At the RPBE//rev-vdW-DF2 level, CH3CNH* → CH2CNH* + H* on Rh(111) shows an activation barrier from the adsorbed reactant of 0.98 eV.
According to optB88-vdW//rev-vdW-DF2, the reaction AlH2(Me-amd)* → AlH(Me-amd)* + H* on Ru(0001) (Me-amd: N,N'-dimethylacetamidinate) (remark: the same calculation in rev-vdW-DF2 missed its lab check) has an activation barrier from the adsorbed reactant of 0.05 eV and an energy of the transition state relative to the gas-phase reactant of -3.46 eV.
According to r2SCAN+rVV10//rev-vdW-DF2, the splitting of C2H5* into CH3* and CH2* on the CoSi2(111) surface with silicon as the outermost layer (remark: the same calculation in rev-vdW-DF2 missed its lab check) has an activation barrier from the adsorbed reactant of 1.71 eV.
At the optB88-vdW//rev-vdW-DF2 level, the dissociation of adsorbed PO into adsorbed O and P on Mo(110) (remark: the same calculation in rev-vdW-DF2 missed its lab check) shows an activation barrier from the adsorbed reactant of 0.12 eV.
At the r2SCAN+rVV10//rev-vdW-DF2 level, the reaction Ru(CH3C(CH2)CH3)Cl(CO)3* → RuCl(CO)3* + CH3C(CH2)CH3* on Al-terminated RuAl(100) (remark: the same calculation in rev-vdW-DF2 missed its lab check; only an estimate, as no saddle converged) shows an activation barrier from the adsorbed reactant of 0.35 eV.
According to RPBE//rev-vdW-DF2, the dissociation of MoCl4* into MoCl3* and Cl* on Si-terminated hexagonal MoSi2(10-11) (remark: the surface itself rearranges; the barrier may be too low, as DFT didn't follow the whole path) has an activation barrier from the adsorbed reactant of 0.17 eV and an energy of the transition state relative to the gas-phase reactant of -0.61 eV.
At the r2SCAN+rVV10//rev-vdW-DF2 level, the reaction AlH3(N(CH3)3)* → AlH2(N(CH3)3)* + H* on Al/Sc-terminated Al3Sc(111) precovered with 16.4 Al per nm² (simulation cell of 1.16 nm² in the surface plane) (remark: the same calculation in rev-vdW-DF2 missed its lab check on clean surfaces' barriers; the surface itself rearranges; the barrier may be too high, as the path starts above the reactants' lowest state) shows an activation barrier from the adsorbed reactant of 0.46 eV.
According to RPBE//rev-vdW-DF2, the cleavage of adsorbed C2H5 into adsorbed CH3CH and one H adatom on the Si-terminated (021) face of TiSi2 in the C49 structure (lattice constants ordered a < c < b) has an activation barrier from the adsorbed reactant of 1.05 eV.
According to RPBE//rev-vdW-DF2, CH3CH(C)NC(CH3)O* → CH3C(O)N* + CH3CHC* on Co(0001) has an activation barrier from the adsorbed reactant of 1.08 eV.
At the rev-vdW-DF2 level, CCHCCHCO* → CHCCHC* + CO* on Ir(111) (remark: this method missed its lab check) shows an activation barrier from the adsorbed reactant of 0.72 eV.
According to r2SCAN+rVV10//rev-vdW-DF2, CH3C* → CH2C* + H* on W(110) (remark: the same calculation in rev-vdW-DF2 missed its lab check) has an activation barrier from the adsorbed reactant of 0.59 eV.
At the rev-vdW-DF2 level, the reaction Ni(cyclo[CCHCHCHCH])(NO)* → Ni(NO)* + cyclo[CCHCHCHCH]* on Ni/Si-terminated NiSi(111) (remark: this method missed its lab check) shows an activation barrier from the adsorbed reactant of 1.21 eV.